Computed values

Calculations on GePb3Se3Te in Cm with DFT-PBE (remark: without LO-TO splitting) yield a highest-frequency Γ mode without LO–TO splitting of 177 cm⁻¹.
With SevenNet-0 (machine-learned potential), we obtain for a freestanding sheet of Sb2Se2Te (remark: without LO-TO splitting) a highest-frequency Γ mode without LO–TO splitting of 174 cm⁻¹.